{"formula": "otherwise clean Si(001)-2×1, strained by +1.5% in its plane", "case": "reaction PH2* → PH* + H* (decomposition of an adsorbed fragment; the group's H moves to a surface Si atom that is two bonds from its site, and its P atom bonds to a surface Si atom that is bonded to its site) at the two atoms of one dimer (Si-PH2 and Si-H), 2.44 nm² cell", "xc": "RPBE//r2SCAN+rVV10", "remark": "not checked against measurements; a bare dimer is flat rather than buckled in some state; on this stretched face a flat dimer may be lower", "net energy change on reaction, ΔE [eV]": 0.14, "E_rxn to the product, at the best site located [eV]": -0.42}
{"formula": "bare (100) face of TiN", "case": "reaction HexSH → SH* + C6H13* (HexSH = hexanethiol), 1.16 nm² surface unit cell", "xc": "rev-vdW-DF2//r2SCAN+rVV10", "remark": "not checked against measurements", "E(adsorbed products) − E(separated reactants) [eV]": -1.52}
{"formula": "AlH(N(CH3)2)* → Al(N(CH3)2)* + H* on the Al/Sc-terminated Al3Sc(111) surface", "xc": "optB88-vdW//rev-vdW-DF2", "remark": "this method puts whole depositions too far uphill", "reaction energy E_rxn, non-interacting separate adsorbates [eV]": 0.15}
{"formula": "CH2CHCHCHO(ads) → CH2CHCHCO(ads) + H(ads) on the Rh(211) surface", "xc": "optB88-vdW//rev-vdW-DF2", "remark": "not checked against measurements", "reaction energy E_rxn, non-interacting separate adsorbates [eV]": 0.22}